Computed values

crystal, symmetry, system, theory, remark, result
NiPt, Pm-3m, under 1.5 GPa, DFT (PBEsol), -, N(E) within ~0.2 eV of EF 1.663 states/eV per atom; Fermi velocity averaged over the Fermi surface 3.195 10⁵ m/s; elastic stiffness c11 212.3 GPa; elastic stiffness c12 288.5 GPa; elastic stiffness c44 160.5 GPa
ordered Hf0.5Zr0.5O2, Pmmn, "(001) biaxial strain, ε = +0.75%", DFT (r2SCAN), -, cell length a 3.608 Å; unit-cell parameter b 3.609 Å; c-axis lattice parameter 10.37 Å; mass density 8.208 g/cm^3; average nearest-neighbour interatomic distance 2.071 Å; shortest O–X distance (X in the first shell) 2.065 Å
θ-tantalum(III) nitride, P-6m2, +2.4% axial strain in the [1-100] direction, vdW-DF, without LO-TO splitting, ω_max(Γ) 505 cm-1
tungsten(IV) selenide, -, 2D sheet, DFT (PBE), -, VBM depth below vacuum 5.10 eV